the gas-phase reaction SnMe3Br → SnMe3 + Br was studied in PBE0-D3(BJ), where its bond dissociation enthalpy at 298 K equals 357.9 kJ/mol and its reaction entropy at 298 K and 1 bar equals 133 J/(mol K).
Within PBE0-D3(BJ), the gas-phase reaction Te(iBu)2 → Te(iBu) + iBu is found to have a bond dissociation enthalpy at 298 K of 214.8 kJ/mol and a reaction entropy at 298 K and 1 bar of 196 J/(mol K).
Within r2SCAN-D4//PBE0-D3(BJ), the gas-phase reaction Mg(SH)2 → Mg(SH) + SH (remark: not checked against measurements) is found to have a bond dissociation enthalpy at 298 K of 336.7 kJ/mol.
Within ωB97M-V//PBE0-D3(BJ), the gas-phase reaction Rh(Me-amd)(cod) → Rh(cod) + Me-amd (Me-amd: N,N'-dimethylacetamidinato, cod: 1,5-cyclooctadiene) (remark: not checked against measurements; unsure, as CCSD(T) disagrees) is found to have a bond dissociation enthalpy at 298 K of 370.7 kJ/mol, a Gibbs energy of reaction at 298 K and 1 bar of 310 kJ/mol, a Gibbs energy of reaction at 500 K and 1 bar of 266 kJ/mol and a Gibbs energy of reaction at 700 K and 1 bar of 222 kJ/mol.
the gas-phase reaction Ti(NMe2)3(OPh) → Ti(NMe2)3 + OPh was studied in CCSD(T)//PBE0-D3(BJ) (remark: not checked against measurements), where its bond dissociation enthalpy at 298 K equals 401.1 kJ/mol.
the gas-phase reaction SbMe2(iBu) → SbMe2 + iBu was studied in CCSD(T)//PBE0-D3(BJ), where its bond dissociation enthalpy at 298 K equals 242.5 kJ/mol.
Within ωB97M(2)//PBE0-D3(BJ), the gas-phase reaction HfCl2 → HfCl + Cl (remark: not checked against measurements; spin-orbit coupling is treated only roughly) is found to have a bond dissociation enthalpy at 298 K of 521.2 kJ/mol.
Within r2SCAN-D4//PBE0-D3(BJ), the gas-phase reaction YCp2(OMe) → YCp2 + OMe (remark: not checked against measurements) is found to have a bond dissociation enthalpy at 298 K of 457.1 kJ/mol.